* I on one Si site 4.5 Å below the Si-terminated hexagonal MoSi2(10-11) surface: rev-vdW-DF2 signed vertical distance of I above the clean slab's top atoms -4.45 Å, Δr(I) relative to the lattice site 0.11 Å, nearest I–Mo separation 2.62 Å, nearest I–Si separation 2.78 Å, Bader charge of the iodine atom -0.32 e, largest shift in a host atom's position 0.46 Å